r2SCAN+rVV10 predicts that a surface Hf atom (bonded to 5 O, and to Cl of the adsorbate; 0.9 Å below the adsorbate-free surface's top heavy atom) beside intact adsorbed Si2Cl6 on clean m-HfO2(001) (coverage = 0.95/nm2) (remark: the surface is metastable, as it has a lower form; at best metastable, as a reacted form is lower) has a smallest bond length d(Hf–O) of 1.98 Å, a longest Hf–O bond length of 2.38 Å and a Hf–Cl bond length to the adsorbate of 2.60 Å.
r2SCAN on HSE06 geometries gives a Ti–Y defect pair (Ti_Al–Y_Al) in 2H-aluminium nitride (charge -1, spin 1, about Cs symmetry, nucleus: Al with 4 N at 1.84 to 1.90 Å, 3.15 Å from the atom with the most spin, mean of 2 alike) (remark: the isotropic part lacks core polarization) an isotropic hyperfine parameter a for ²⁷Al of 6.83 MHz and a ²⁷Al dipolar hyperfine coupling b (A∥ = a_iso + 2b) of 0.60 MHz.
r2SCAN+rVV10 predicts that a free-standing (010) nanosheet of β-Ga2O3 (C2/m) containing 10 layers of cations (12.2 × 3.0 × 5.8 Å cell setting, each surface with 2 × (2 N in place of 3 O) per 69 Å² cell) (remark: not checked against measurements; it may have no barrier to the lower form; only metastable) has an average M–N_3c bond length at the lower-vacuum-level surface of 1.88 Å, an average Bader charge of N bonded to 3 cations at the surface with the lower vacuum level of -1.52 e, an average M–N_4c bond length at the lower-vacuum-level surface of 1.99 Å, an average Bader charge of N bonded to 4 cations at the surface with the lower vacuum level of -1.58 e, an average M–O_2c bond length at the lower-vacuum-level surface of 1.80 Å and an average Bader charge of O bonded to 2 cations at the surface with the lower vacuum level of -1.20 e.
rev-vdW-DF2 gives the band of the antisymmetric C-H stretch of CH3 bonded to C (4 modes per cell) at the reacting site after the step O-SiMe3* + SiH2(NEt2)2 → O-SiH2(NEt2)* + SiMe3(NEt2) (earlier: SiMe3(NMe2) binds at O-H and loses NMe2 as HNMe2) on hydroxylated α-cristobalite SiO2(101) (single silanols, 4.9 OH/nm²) (supercell cross-section 1.6 nm²) (remark: the product may have lower forms) a mean length of the bonds involved in the stretch of 1.102 Å.
r2SCAN ΔSCF on HSE06 geometries gives an O atom (bonded to 1 Si at 1.61 Å and 1 Zr at 1.98 Å with an angle of 145°; 4.9 Å from the defect's centre; 0.4 Å into the amorphous SiO2 from the SiO2/Hf0.5Zr0.5O2 interface nearest the channel's lower face) at interstitial H (charge -1; 2.2 Å into the amorphous SiO2 from the SiO2/Hf0.5Zr0.5O2 interface nearest the channel's lower face) in a stack of Hf0.5Zr0.5O2 on Si(001) with an interfacial SiO2 layer (remark: atoms' shifts narrowly missed their lab check; one small model of the interface) an O 1s core-level shift relative to the same atom in the defect-free structure of -0.17 eV.
r2SCAN+rVV10 gives a 5-atom Nb cluster on bare β-Si3N4(0001) (lowest form found, unreacted with the surface) (remark: this method missed its lab check; rests on an intact structure that is metastable against reacting with the surface; the surface is metastable, as it has a lower form; the flat form isn't level) a binding energy per atom relative to isolated adatoms (positive = bound) of -0.41 eV.
ωB97X-D3(BJ) predicts that the gas-phase ligand exchange Sc(Me-amd)Cp2 + SiH3N(CH3)2 → Sc(N(CH3)2)Cp2 + SiH3N(C(CH3)(NCH3))(CH3) (Me-amd: N,N'-dimethylacetamidinate) has a new Sc–N bond length in the first product of 2.03 Å, a Mayer's bond order for the new scandium-nitrogen bond in the first-listed product of 0.92, a Sc Hirshfeld charge (first product) of 0.46 e, a r(Si–N) for the bond formed in the second product of 1.76 Å, a Mayer bond order (MBO) of the newly formed Si–N bond in the second product of 1.14 and a Si Hirshfeld charge (product 2) of 0.32 e.
LAK on r2SCAN geometries predicts that an O atom (neighbours Zn at 1.85 Å (which has 4 O), Zn at 1.97 Å (4 O), In at 2.19 Å (5 O), Zn at 2.28 Å (5 O); 2.81 Å from the defect) at an O vacancy with one H 2.2 Å away (charge -1; as H on metal; the missing O was bonded to 1 In and 2 Ga; the metals nearest to the vacant site are Ga at 1.0 Å, Ga at 1.8 Å, In at 2.7 Å, In at 3.0 Å and Zn at 3.4 Å) in non-crystalline In–Ga–Zn oxide with [In]:[Ga]:[Zn] = 2:1:1 (remark: such values missed their lab check; a learned potential made the glass; metals trap two of the electrons, and in HSE06 such forms are almost never as stable as charge +1) has an electric quadrupole coupling constant C_Q of the O-17 nucleus of -2.37 MHz and an electric-field-gradient (EFG) asymmetry η of 0.33.
GGA-PBEsol gives randomly placed I atoms on Cu sites in Cu in Fm-3m (5.8 per 100 lattice sites) (remark: the lattice partly rebuilt itself on relaxing; a cell changed shape, which a film might not allow; not fully relaxed) a smallest nearest-neighbour separation between iodine atoms of 3.08 Å, a shortest I–Cu distance of 2.49 Å and a smallest nearest-neighbour separation between copper atoms of 2.29 Å.
HSE predicts that an O vacancy with added 2 H near the interface of SiO2 on the polar faces of 4H-SiC (model 3) (0.8 Å into a-SiO2 from interface 1, SiO2/4H-SiC(0001) (Si face)) (remark: one site in one model; the carrier is trapped on other atoms nearby; not checked against measurements) has a binding energy of 2 H relative to free atoms (positive = bound), in charge state -1 before and after of 4.93 eV.
HSE predicts that a Ga–Si defect pair (Ga_Zr–Si_Zr) in monoclinic zirconium(IV) oxide in P21/c, No. 14 (charge 0, spin 1/2, about C1 symmetry, nucleus: Zr with 7 O at 2.06 to 2.22 Å, 2.22 Å from the atom with the most spin) (remark: a lower, rearranged state exists; the isotropic part is numerically unsure by about 3 MHz; the isotropic part lacks core polarization) has a ⁹¹Zr isotropic hyperfine coupling constant of 11.3 MHz.
RPBE//rev-vdW-DF2 gives HCOOH* → HCO* + OH* on the Ir(111) surface with 1.9 (Cp) nm⁻² preadsorbed (cell cross-section 1.61 nm^2) (remark: the layer has a lower arrangement that the search missed) a reverse activation barrier from the separately adsorbed products of 0.32 eV.
RPBE//r2SCAN+rVV10 predicts that the etch step (*Si)2(*SiI)SiI + NH3(g) → (*Si)2(*SiI)Si(NH2) + HI(g) (NH3 replacing I) on Si(100)-(2×1), with one I on each dimer atom (1.18 nm² cell) (remark: r2SCAN+rVV10 missed its lab check on barriers; a higher saddle may lie on the way; includes the strain of a crowded layer) has a ΔE‡ relative to the adsorbed reactants of 1.15 eV, an E(TS) − E(separated reactants) of 1.14 eV and an energy barrier for the reverse reaction, starting from an intermediate of 1.27 eV.
r2SCAN+rVV10 predicts that wurtzite GaN with Be on 12.5% of the cation sites and Ge on 12.5% of the cation sites (stress-free, one quasi-random Ga36Be6Ge6N48 cell) (remark: not checked against measurements) has a lattice parameter a of 3.129 Å and a c-axis length of 5.096 Å.
harmonic transition-state theory on rev-vdW-DF2 predicts that the reaction SiHF3* → SiHF2* + F* on Rh(100) (remark: this method missed its lab check on barriers; it probably has a faster way to split; DFT didn't follow the whole path) has a log10 of the rate constant of the forward reaction in s⁻¹ at 200 °C of 4.6, a log10 of the rate constant of the forward reaction in s⁻¹ at 300 °C of 5.9, a log10 of the rate constant of the forward reaction in s⁻¹ at 400 °C of 6.8, a log10 of the site-normalized backward rate constant in s⁻¹ at unit coverages, 300 °C of 9.4 and a common logarithm of the reaction probability per molecule striking the surface from the gas at 300 °C of -7.7.
LC-ωPBE-D3(BJ)/SMD//B3LYP-D4 with no outer waters and a literature proton hydration energy predicts that the equilibrium [Ca(C6H5O7)(H2O)5]⁻ ⇌ [Ca(C6H5O7)(OH)(H2O)3]²⁻ + H2O + H⁺ in aqueous solution (ligand, in any protonation state: citrate) (remark: the same calculation in ωB97M-V/SMD missed its lab check; the method's mean absolute error on like measurements is 4.1 log units) has a pK_a at 25 °C of 17.1.
RPBE//rev-vdW-DF2 predicts that the reaction MoOCl4(g) + 3 SiH3CH3(g) → MoSi2(s) + SiCl4(g) + CO(g) + 5 H2(g) + 2 CH4(g) (remark: this method missed its lab check, putting depositions too far uphill) has an electronic energy change of the reaction, ΔE of -1.72 eV, a Gibbs free energy change at 200 °C for gaseous reactants and products each at 1 bar of -4.52 eV, a Gibbs free energy change at 300 °C for gaseous reactants and products each at 1 bar of -5.03 eV and a Gibbs free energy change at 400 °C for gaseous reactants and products each at 1 bar of -5.55 eV.
r2SCAN+rVV10 predicts that the reaction Hf-N + H2 → Hf-H + H-N of one molecule with one Hf-N bond in vitreous Hf2Si2O5N2 (at one 2.22 Å bond picked as typical, with the attacked Hf bonded to 3 O and 4 N, and the leaving N to 4 Hf at angles of 94°, 112° and 113° to the bond, before the molecule comes) (remark: a learned potential made the glass) has a net charge on the attacked Hf by Bader partitioning of 2.52 e and a Bader charge on the leaving N atom of -1.71 e.
HSE gives interstitial Ni in GaAl3P4 in P-43m (an ordered alloy) (remark: a lower state may be missing; this method missed its lab check on levels) an E_ZPL (electron capture, initial charge +1) of 1.20 eV, a relaxation energy E_rel (electron capture, initial charge +1) of 0.18 eV, a mean phonon energy ħω for electron capture at q = +1 of 38 meV, a lower bound to the Huang-Rhys S factor for electron capture at a centre in charge state +1 of 4.8, a classical barrier for electron capture by multiphonon emission at a center of charge +1 of 1.41 eV and a luminescence peak if a centre of charge +1 captures an electron radiatively of 1.02 eV.
HISS gives a C–vacancy defect pair (C_Al–V_O) in alpha-aluminum(III) oxide in R-3c, No. 167 (total magnetization (μB): 0 for q = +1, 1 for q = 0, metastable minimum for q = +1) (remark: it has rearranged away from the named sites; one charge is never the lowest (negative U); such barriers missed their lab check, and real ones can be far lower) a classical electron capture barrier at charge +1 from the configuration coordinate diagram of 1.40 eV, a non-radiative electron-capture barrier by Marcus theory, starting from charge state +1 of 1.18 eV, a hole capture barrier Eb (classical, CCD, initial charge state q = 0) of 1.09 eV and a hole capture barrier from Marcus theory (initial charge state 0) of 0.95 eV.
LDA on r2SCAN+rVV10 geometries gives tetragonal-phase (P4mm) PbTiO3(001) with RuO2-terminated SrRuO3(001) top and bottom contacts shorted together (PbO-terminated film of 17 cation planes between cubic perovskite SrRuO3 electrodes strained to fit it, abrupt single-domain, a full Ca layer substituting the film's top terminal cations) (remark: not checked against measurements; sensitive to spin; a band edge is near the Fermi level in r2SCAN+rVV10, so carriers may spill into the film) a ferroelectric modulation of the two-interface mean electron barrier (P↑ minus P↓) of -0.13 eV.
RPBE//r2SCAN+rVV10 gives the etch step *MoCl + *Cl → MoCl2(g) (the Mo is an adatom, and takes Cl from the terrace) on Mo(110) with 3.6×10¹⁴ cm⁻² Cl adsorbed on the terrace (1.12 nm^2 surface supercell) (remark: not checked against measurements) a ΔE_rxn (to adsorbed products) of -0.34 eV.
PBE0-D3(BJ) on r2SCAN+rVV10 geometries predicts that the reaction Hf-O + HBr → Hf-Br + H-O of one molecule with one Hf-O bond in amorphous HfSiO4 (at one 2.02 Å bond picked as typical, with the attacked Hf bonded to 6 O, and the leaving O to 3 Hf at angles of 113° and 147° to the bond) (remark: a learned potential made the glass) has a calculated Eg(Γ) before the molecule arrives of 6.71 eV.
r²SCAN predicts that a Ga atom (bonded to 4 O; 3.79 Å from the defect) at interstitial H (charge -1; as a hydroxyl; nearest metals Zn at 2.3 Å, Zn at 2.4 Å, Ga at 2.6 Å, Zn at 2.6 Å and In at 3.0 Å) in non-crystalline In–Ga–Zn oxide with [In]:[Ga]:[Zn] = 1:3:6 (remark: not checked against measurements; a learned potential made the glass; metals trap two of the electrons, and in HSE06 such forms are almost never as stable as charge +1; includes a lasting rearrangement of the glass; without the cell's charged background, about 0.2 eV higher per unit of positive charge; with the core hole its sign may differ) has an initial-state Ga 1s binding energy relative to the average for gallium in the defect-free film of -0.04 eV and an initial-state contribution to the Ga 1s binding energy shift, referenced to the same atom with no defect present of -0.11 eV.
r²SCAN predicts that an O atom (bonded to 1 In, 1 Ga and 1 Zn; 3.71 Å from the defect) at an O vacancy holding one H (charge -1; as H on metal; the missing O was bonded to 1 In, 1 Ga and 1 Zn; nearest metals Ga at 1.7 Å, In at 2.0 Å, Zn at 2.2 Å, Ga at 3.2 Å and Ga at 3.7 Å) in non-crystalline In–Ga–Zn oxide with [In]:[Ga]:[Zn] = 1:4:1 (remark: such values missed their lab check; a learned potential made the glass; metals trap two of the electrons, and in HSE06 such forms are almost never as stable as charge +1) has an electric quadrupole coupling constant C_Q of the O-17 nucleus of 4.53 MHz and an electric-field-gradient (EFG) asymmetry η of 0.29.
harmonic transition-state theory on rev-vdW-DF2 gives the reaction Cu(hfac)(cod)* → Cu(cyclo[CH2CH2CHCHCH2CHCHCH])(hfac)* + H* on Al-terminated θ-CuAl2(001) precovered with 13.7 H per nm² (1.83 nm² cell, cod: 1,5-cyclooctadiene, hfac: hexafluoroacetylacetonate) (remark: this method missed its lab check on clean surfaces' barriers; the surface itself rearranges; the layer rearranges into a higher form than its reference, and a lower one may exist; an adsorbed state may be short-lived; it may split as it lands; may include a further rebuilding of the surface; may be too fast, as any rise to the separated fragments isn't counted) a log10 of the rate constant of the forward reaction in s⁻¹ at 200 °C of -5.5, a log10 of the rate constant of the forward reaction in s⁻¹ at 300 °C of -2.3 and a log10 of the rate constant of the forward reaction in s⁻¹ at 400 °C of 0.1.
r²SCAN gives the Ge-O pair (Ge on Si's site and O off-centre on a vacant Ni site) in NiSi in Pnma (MnP type structure, 96-site supercell, 2.95 Å apart, on lattice sites 2.26 Å apart, sharing no host neighbours, O beside 3 Si) a change in relaxation volume upon pair formation of -0.4 Å³, a largest shift in position of any host atom of 0.31 Å, a QTAIM atomic charge q(Ge) of 0.22 e, a nearest Ge–Ni separation of 2.40 Å, an off-center displacement of Ge of 0.17 Å and a QTAIM atomic charge q(O) of -1.73 e.
LAK on r2SCAN geometries predicts that an O atom (bonded to 4 In at 2.08 to 2.25 Å) in amorphous In-Ga mixed oxide with a molar In-to-Ga ratio of 2:1 (pristine, quenched model 4) (remark: such values missed their lab check; a learned potential made the glass) has an electric quadrupole coupling constant C_Q of the O-17 nucleus of -1.28 MHz.
r2SCAN with semicore states predicts that an O atom (bonded to 2 In and 3 Zn at 1.97 to 2.53 Å) in amorphous In-Zn mixed oxide with a molar In-to-Zn ratio of 1:2 (pristine, quenched model 7) (remark: such values missed their lab check; a learned potential made the glass) has an electric quadrupole coupling constant C_Q of the O-17 nucleus of -2.41 MHz.
GGA-PBEsol gives the band of the antisymmetric deformation of CH3 bonded to N (3 modes per cell) at the reacting site after the step SiMe3(NMe2) → SiMe3* + NMe2* on bare GaAs(110) (supercell cross-section 1.4 nm²) (remark: not checked against measurements; the product may have lower forms) an infrared band strength per cell for out-of-plane polarisation of 2.9 km/mol.
r²SCAN predicts that a Mg–W defect pair (Mg_Hf–W_Hf) in ordered Hf0.5Zr0.5O2 in Pc, No. 7 (chemically ordered alloy, most stable configuration at every charge state) (remark: not checked against measurements) has a relaxation volume in charge state -2 with the Fermi level at the valence band maximum of -0.2 Å³ and a ΔV_rel (q = -2, EF = EC) of -4.4 Å³.
r2SCAN+rVV10 on r2SCAN geometries predicts that ruthenium interstitial in amorphous MgAl2O4 (charge q = +4, EF − E_VBM = Eg/2, mean of the per-cell minimum-energy sites) (remark: not checked against measurements; a learned potential made the glass) has an incorporation energy with respect to bulk Ru of 6.84 eV and a solution energy relative to a free Ru atom of 0.16 eV.